DFT results

formula & symmetry & method & result & observed \\
\hline
UMoB4 & Cmmm & PBE & theoretical density 10.00 g/cm³; cohesive energy 6.80 eV/atom; DOS(EF) 0.83 per eV per atom & - \\
cubic silver bromide AgBr & F-43m & r2SCAN & theoretical density 5.12 g/cm³; cohesive energy 2.52 eV/atom & AgBr (Fm-3m): density = 6.47 g/cm³ (single crystal, 293 K), cohesive energy = 496.8 kJ/mol (enthalpy of atomisation at 298.15 K) \\
monoclinic Bi2BrCl & C2/m & r2SCAN+rVV10 & theoretical density 6.78 g/cm³; energy relative to competing phases 105 meV/atom; cohesive energy 2.54 eV/atom; DOS(EF) 0.09 per eV per atom & - \\
orthorhombic rubidium thallium oxide Rb5TlO4 & P21212 & r2SCAN & theoretical density 4.83 g/cm³; energy relative to competing phases 36 meV/atom; cohesive energy 2.88 eV/atom & - \\
TiMo2C2 & Cmc21 & PBEsol & theoretical density 7.72 g/cm³; DOS(EF) 0.39 per eV per atom & - \\
cubic cesium gallium fluoride CsGaF3 & Fm-3m & r2SCAN & theoretical density 4.82 g/cm³; energy relative to competing phases 88 meV/atom; cohesive energy 3.99 eV/atom & - \\
tetragonal sodium rhodium hydride Na2RhH2 & I4/mmm & rev-vdW-DF2 & theoretical density 3.86 g/cm³; energy relative to competing phases 158 meV/atom; DOS(EF) 0.31 per eV per atom & - \\
cubic Li2MgBi intermetallic & F-43m & r2SCAN & theoretical density 4.61 g/cm³; energy relative to competing phases 217 meV/atom; cohesive energy 2.09 eV/atom; DOS(EF) 0.29 per eV per atom & - \\
hexagonal cesium cobalt oxide CsCoO3 & P63/mmc & r2SCAN+U & theoretical density 4.77 g/cm³; energy relative to competing phases 176 meV/atom; DOS(EF) 0.21 per eV per atom & - \\
tetragonal barium lanthanum selenide BaLa2Se4 & I-42d & r2SCAN & theoretical density 6.02 g/cm³; energy relative to competing phases 14 meV/atom; cohesive energy 5.22 eV/atom & - \\
Ca2MnTaO6 & P21/m & r2SCAN+U & theoretical density 5.80 g/cm³; energy relative to competing phases 13 meV/atom & CaMn0.5Ta0.5O3 (alloy, orthorhombic perovskite, Pnma): density = 5.811 g/cm³ (X-ray density) \\
hexagonal lanthanum copper germanide La5CuGe3 & P63/mcm & r2SCAN & theoretical density 6.44 g/cm³; energy relative to competing phases 109 meV/atom; cohesive energy 4.59 eV/atom; DOS(EF) 0.66 per eV per atom & - \\
triclinic cesium manganese oxide Cs2MnO4 & P-1 & r2SCAN+U & theoretical density 4.26 g/cm³; energy relative to competing phases 30 meV/atom & - \\
MgHfN2 & R-3m & r2SCAN & theoretical density 8.57 g/cm³; energy relative to competing phases 14 meV/atom & - \\
rhombohedral LuSiH4Cl3 & R-3 & r2SCAN+rVV10 & theoretical density 2.75 g/cm³; energy relative to competing phases 9 meV/atom; cohesive energy 3.68 eV/atom & - \\
cubic Ti6ZnGa intermetallic & Fm-3m & r2SCAN & theoretical density 5.43 g/cm³; energy relative to competing phases 5 meV/atom; cohesive energy 4.29 eV/atom; DOS(EF) 0.81 per eV per atom & - \\
monoclinic MgSe2I & P2 & r2SCAN+rVV10 & theoretical density 4.40 g/cm³; energy relative to competing phases 93 meV/atom; cohesive energy 2.91 eV/atom & - \\
NaSiH3 & Pnma & r2SCAN & theoretical density 1.47 g/cm³; cohesive energy 2.64 eV/atom & - \\
tetragonal rubidium aluminum fluoride Rb2AlF5 & P4/mmm & PBE & theoretical density 3.18 g/cm³; energy relative to competing phases -20 meV/atom; cohesive energy 4.57 eV/atom & - \\
Ru4Ir3B3 & P63mc & r2SCAN & theoretical density 14.45 g/cm³; energy relative to competing phases 140 meV/atom; cohesive energy 6.60 eV/atom; DOS(EF) 0.99 per eV per atom & - \\
rhombohedral CsHSe & R3m & r2SCAN+rVV10 & theoretical density 3.68 g/cm³; energy relative to competing phases 39 meV/atom; cohesive energy 2.79 eV/atom & - \\
orthorhombic cobalt gallium germanide Co2Ga5Ge & Pnnm & r2SCAN & theoretical density 7.25 g/cm³; energy relative to competing phases 78 meV/atom; cohesive energy 3.53 eV/atom; DOS(EF) 0.54 per eV per atom & - \\
orthorhombic (Cl2)2·H2O & Fdd2 & r2SCAN+D4 & theoretical density 1.93 g/cm³; energy relative to competing phases 40 meV/atom & - \\
orthorhombic cesium cobalt chloride Cs2CoCl4 & Pnma & r2SCAN+U+rVV10 & theoretical density 3.44 g/cm³; energy relative to competing phases -5 meV/atom & density = 3.34 g/cm³ (K2SO4 type, electron diffraction) \\
TiOF & P4/mmm & r2SCAN & theoretical density 4.29 g/cm³; energy relative to competing phases 0 meV/atom; cohesive energy 6.18 eV/atom; DOS(EF) 0.38 per eV per atom & TiOF (rutile, P42/mnm): density = 4.22 g/cm³ (X-ray density, X-ray cell) \\
rhombohedral cadmium palladium chloride CdPdCl6 & R-3 & r2SCAN+rVV10 & theoretical density 4.00 g/cm³; energy relative to competing phases 22 meV/atom; cohesive energy 2.56 eV/atom & - \\
RbBiZrS4 & Pmc21 & r2SCAN+rVV10 & theoretical density 4.79 g/cm³; energy relative to competing phases -16 meV/atom; cohesive energy 4.42 eV/atom & - \\
EuMoO3N & Cc & r2SCAN & theoretical density 6.53 g/cm³; cohesive energy 5.70 eV/atom & - \\
monoclinic sodium ruthenium rhodium boride Na2RuRh3B4 & C2 & r2SCAN & theoretical density 5.90 g/cm³; cohesive energy 5.21 eV/atom; DOS(EF) 0.27 per eV per atom & - \\
Na2MgSn & P63/mmc & r2SCAN & theoretical density 2.85 g/cm³; energy relative to competing phases -39 meV/atom; cohesive energy 2.07 eV/atom & - \\
Ni(CN)2 & Fmm2 & r2SCAN & theoretical density 2.26 g/cm³; energy relative to competing phases 299 meV/atom; cohesive energy 5.60 eV/atom & Ni(CN)2 (tetragonal): density = 2.393 g/cm³ \\
monoclinic PTeO3F3 & Cc & r2SCAN & theoretical density 3.51 g/cm³; energy relative to competing phases 2 meV/atom; cohesive energy 4.24 eV/atom & - \\